Simulation summary

bare Mo(110), band of the up-and-down vibration of H bonded to three Mo (mixed with the in-plane vibration of H bonded to three Mo; one mode per cell) at the reacting site after the step OMe* → H2C=O* + H* (earlier: OMe is adsorbed alone), 1.1 nm² cell by DFT-PBEsol (remark: not checked against measurements; the product may have lower forms) => surface-normal component of the infrared intensity per cell 0.4 km/mol
bixbyite In$_2$O$_3$ in Ia$\bar{3}$, no. 206, native O interstitial next to Si on the In site (O$_{i}$–Si$_{In}$), charge -1, C1 symmetry, local vibrational mode: the 2nd highest of 6 found about its light atoms, mainly a stretch of O-Si by DFT-r2SCAN (remark: further local modes may be missing) => fraction of the mode's kinetic energy on one O atom 1.64 Å from the defect Si atom 0.49, proportion of the vibrational mode's kinetic energy localised on the silicon of the defect 0.39, fraction of the mode's kinetic energy on one O atom 1.66 Å from the defect Si atom 0.07, proportion of the vibrational mode's kinetic energy localised on the oxygen of the defect 0.02, displacement angle θ relative to ⟨110⟩ (defect Si) 18 deg
amorphous In-Zn mixed oxide with a molar In-to-Zn ratio of 1:2, O atom (neighbours Zn at 2.01 Å (which has 4 O), Zn at 2.03 Å (5 O), In at 2.05 Å (4 O), In at 2.25 Å (4 O); 2.44 Å from the defect) at an O vacancy (charge 0; the missing O was bonded to 4 In; nearest metals In at 1.7 Å, In at 1.8 Å, In at 2.5 Å, Zn at 2.9 Å and In at 2.9 Å), convolved with a 1 eV broadening function, energies calibrated on the observed peak of ZnO by LAK with a full core hole on r2SCAN geometries (remark: not checked against measurements; a learned potential made the glass; includes a lasting rearrangement of the glass) => O K-edge absorption intensity at the top of peak 1 of 4 (as a cross section) 0.67 Mb, oxygen K-edge photoabsorption cross section at peak 2 of 4 0.75 Mb, absolute height of the 3rd of 4 oxygen K-edge absorption peaks 0.74 Mb, cross section at the 4th of 4 maxima in the O K-edge XANES 0.53 Mb
CoCl$_2$(10$\bar{1}$4) surface with one added formula unit of CoCl$_2$, reaction Co(PEt3)* + 2 Cl* → CoCl2(PEt3)(g) at the added Co atom (originally bonded to 4 Cl), simulation cell with a 1.49 nm² cross-section parallel to the surface by rev-vdW-DF2//r2SCAN+rVV10 (remark: not checked against measurements; another spin state is close in energy) => E$_{des}$(etch product) 1.90 eV
cubic ZnTe in F$\bar{4}$3m, no. 216, H interstitial defect next to P on the Te site (H$_{i}$–P$_{Te}$), charge 0, C3v symmetry, local vibrational mode: the 7th highest of 7 found about its light atoms, mostly of atoms other than the defect's H and P, in a phonon gap by DFT-r2SCAN (remark: its lab check passed, but had no case like this; the defect has a further local mode, which wasn't calculated) => vibrational frequency in the harmonic approximation 153 1/cm
(100) surface of Si$_{0.5}$Ge$_{0.5}$, reconstructed p(2×2) with buckled dimers and initially bare, after adsorbing 13.1 H per square nanometre, removal of one surface atom as GeH4(g), simulation cell with a 1.23 nm² cross-section parallel to the surface by RPBE//r2SCAN+rVV10 (remark: not checked against measurements; a rebuilt layer, which a real surface needn't reach; an upper bound; one random arrangement of the alloy) => removal energy at the easiest site found, with any ligands taken from the surface 0.15 eV
HfO2 in Pca21, Mg on Hf's site next to interstitial H, charge -1, C1 symmetry, local vibrational mode: the 2nd highest of 2, a bend or wag of H across its bond to O by DFT-r2SCAN => vibrational frequency in the harmonic approximation 899 1/cm
(111)-oriented silicon in which every top surface atom carries one F atom, etch step Cl2(g) → Cl (on a further Si) + Cl (on a further Si), with the surface's Si-Si and Si-Si parted, and Si-F formed (the first reaction of Cl2 near the Si-Si back bond of (*Si)SiF3; once the site has reacted with 2 F2), computational cell spanning 1.15 nm² in the surface plane by rev-vdW-DF2//r2SCAN+rVV10 (remark: not checked against measurements; a ligand bridges two atoms, which the equation doesn't show; an adsorbed atom starts beneath the surface) => E$_{rxn}$ (product minus isolated reactants) -0.54 eV
α-cristobalite SiO2(101) with 4.9 single silanols per nm², band of the O-H stretch of weakly hydrogen-bonded OH bonded to In and Si (one mode per cell) at the reacting site after the step O-SiMe3* + InMe3 → O-InMe2* + SiMe4 (earlier: SiMe3(NMe2) binds at O-H and loses NMe2 as HNMe2), 1.6 nm² cell by r2SCAN+rVV10 (remark: the product may have lower forms) => average bond length for the stretching mode 0.973 Å, longitudinal interatomic force constant (Cartesian IFC) of the bond 44.9 eV/Å², d$_{HB}$(H···O) 2.22 Å
pristine Ru(0001) slab, band of the symmetric In-C stretch of CH3 bonded to In (one mode per cell) at the reacting site after the step InMe3 → InMe2* + Me*, cell covering 1.0 square nanometres by r2SCAN+rVV10 (remark: not checked against measurements; the product may have lower forms) => surface-normal component of the infrared intensity per cell 4.2 km/mol
first transition state in the aqueous cleavage of the Si-O bond of Si(OH)2F-OH by HO2⁻ (keeping its O-O bond), 3 further explicit waters, etchant at 1 mol/L, associative path; at this point: Si-O forms by B3LYP-D4/C-PCM => d(Si–O) for the bond to the leaving group 1.639 Å, magnitude of the imaginary vibrational frequency 45 1/cm, incipient Si–O bond length 2.422 Å, angle between the forming bond and the leaving-group bond 80 deg
Al3Ir in P63/mmc, free-standing 1.2 nm thick (10-10) film, 10 atomic layers, both faces Al-terminated by RPBE on rescaled r2SCAN geometries (remark: this method missed its lab check on elements' work functions; partly reconstructed from the ideal cut) => work function Φ 4.08 eV
orthorhombic IrSi in Pnma, no. 62, freestanding [001]-oriented nanowire, 0.86 nm in diameter,, 26 atoms per unit cell, composition Ir$_{13}$Si$_{13}$ by RPBE on rescaled r2SCAN geometries => Fermi-level DOS per atom 0.479 states/(eV atom)
Ge(100)-(2×1), with one OH and one H on each dimer, and every OH on the same side of the row, reaction O-H* + TiCl4 → O-TiCl3* + HCl (first ligand exchange), 1.28 nm² cell by r2SCAN+rVV10 (remark: not checked against measurements) => ΔE$_{ads}$ before reaction (negative if bound) -1.20 eV, reaction energy with both reactants and products at infinite separation -0.49 eV, energy of reaction from isolated reactants to adsorbed products, before any product desorbs -0.79 eV, ΔE$_{des}$ of the gaseous product 0.30 eV
antipolar orthorhombic (Pbca) Hf0.25Zr0.75O2 with La on 6.25% of the cation sites and compensating vacancies on 1.56% of the O sites, stress-free, one quasi-random Zr23Hf7La2O63 cell by DFT-PBEsol (remark: not checked against measurements) => shortest lattice parameter of the pseudocubic cell 5.044 Å, intermediate pseudocubic lattice parameter 5.110 Å, pseudocubic long-axis length 5.268 Å
gaseous ZrCl2(OEt), name: dichloro(ethoxo)zirconium by G0W0@ωB97X-D3(BJ)//ωB97X-D3(BJ) (remark: not checked against measurements) => vertical ionization energy from occupied level 1 (counted from the HOMO, degenerate levels as one) 7.4 eV, vertical ionization energy from occupied level 2 (counted from the HOMO, degenerate levels as one) 11.3 eV, vertical ionization energy from occupied level 3 (counted from the HOMO, degenerate levels as one) 11.6 eV, vertical ionization energy from occupied level 4 (counted from the HOMO, degenerate levels as one) 11.8 eV, vertical ionization energy from occupied level 5 (counted from the HOMO, degenerate levels as one) 11.9 eV, vertical ionization energy from occupied level 6 (counted from the HOMO, degenerate levels as one) 12.6 eV
amorphous In-Ga-Zn oxide (In:Ga:Zn = 2:1:2), O atom (bonded to 2 Ga and 2 Zn; 2.98 Å from the defect) at an O vacancy holding one H (charge +1; as H on metal; the missing O was bonded to 2 In and 1 Zn; nearest metals In at 2.0 Å, Zn at 2.1 Å, In at 2.1 Å, Zn at 2.9 Å and Ga at 3.6 Å) by HSE06 on r2SCAN geometries (remark: such values missed their lab check; a learned potential made the glass) => ¹⁷O quadrupole coupling constant (C_Q) -2.58 MHz
the reaction SiCH3* → CH3* + Si* on Al/Cu-terminated η2-CuAl(001) (axes b < c < a) by r2SCAN+rVV10//rev-vdW-DF2 (remark: the same calculation in rev-vdW-DF2 missed its lab check) => forward barrier E$_a$,fwd, referenced to the adsorbed reactant 0.84 eV
amorphous mixed oxide of indium, gallium and zinc in the atomic proportions 10:1:1, Zn atom (bonded to 4 O; to 5 O without the defect; 2.41 Å from the defect) at an O vacancy with one H 2.1 Å away (charge -1; as H on metal; the missing O was bonded to 3 In and 1 Zn; the metals nearest to the vacant site are In at 1.6 Å, In at 1.8 Å, Zn at 2.4 Å, In at 2.8 Å and In at 3.5 Å) by HSE06 on r2SCAN geometries (remark: such values missed their lab check; a learned potential made the glass; it may ionize in a larger cell; metals trap two of the electrons, and in HSE06 such forms are almost never as stable as charge +1) => ⁶⁷Zn quadrupole coupling constant (C_Q) 25.0 MHz
α-Al2O3 in R-3c, Rh on Al's site, charge -2, spin 1, about C3 symmetry, nucleus: O with 3 Al at 1.78 to 1.91 Å and 1 Rh at 2.27 Å, 2.27 Å from the atom with the most spin, mean of 3 alike by DFT-HSE06 => ¹⁷O isotropic hyperfine coupling constant -31.7 MHz, A$_{dip}$(¹⁷O) (A∥ = A$_{iso}$ + 2A_dip) -5.52 MHz, nuclear quadrupole coupling constant of ¹⁷O 2.48 MHz, η 0.65, Voronoi spin population of the atom 0.064 electrons, s-projected spin magnetization within the atom's PAW sphere 0.007 electrons
A-type La$_2$O$_3$, O vacancy next to Hf on the La site (V$_{O}$–Hf$_{La}$), minimum-energy configuration at every charge state by DFT-r2SCAN (remark: the supercell may bias an open shell's anisotropy; not checked against measurements) => gradient of formation energy against tensile biaxial strain, (001) plane, charge +2, p-type limit (E$_F$ at VBM) 268 meV/%, minimum ∂E$_{form}$/∂ε over orientations, uniaxial tension along [100] with lateral relaxation, charge state +2, Fermi level at E$_v$ 50 meV/%, maximum strain derivative of the defect formation energy over orientations, uniaxial tension along [100], charge state +2, Fermi level at the VBM 54 meV/%
Ni2Si in Pnma, Cr on Si's site, rich limits set by the pure elements or spontaneous vacancies, ignoring other compounds by DFT-r2SCAN (remark: not checked against measurements) => heat of solution of bulk chromium at the Ni-rich limit 0.44 eV, heat of solution of bulk chromium at the Si-rich limit 2.02 eV
thermal ALD of Ni2Al3 on Al-terminated Ni2Al3(10-11) from Ni(PF3)4, then Al(CH3)3, then H2, doses: 10 Pa for 2 s then 100 Pa for 10 s then 100 Pa for 10 s, with 5 s purges by a mean-field microkinetic model on optB88-vdW//rev-vdW-DF2 (worse than guessing on published processes) (remark: this model missed its lab check; saturation is unsure, as dense layers rebuild the surface; no growth of Ni2Al3; that may be false, as this functional puts deposition too far uphill) => net areal density of Al atoms added per cycle at 100 °C 0.00 atoms/nm², net areal density of Ni atoms added per cycle at 100 °C 0.00 atoms/nm²
hydroxylated wurtzite ZnO(10$\bar{1}$0) with 3.0 on-top OH, 3.0 μ-OH and 3.0 H$_2$O per square nanometre, surface O atom (bonded to H and Zn, and to Hf of the adsorbate; donating an H bond to O; 0.1 Å below the adsorbate-free surface's top heavy atom) beside the adsorbed product of the step O-H* + Hf(NMe2)4 → O-Hf(NMe2)3* + HNMe2, θ = 0.75 nm⁻² by r2SCAN+rVV10 (remark: the product may have lower forms) => d(O–H) 0.99 Å, d(O–Zn) 1.94 Å, oxygen–hafnium bond distance to the adsorbate 2.11 Å, H···O distance of the donated hydrogen bond 1.72 Å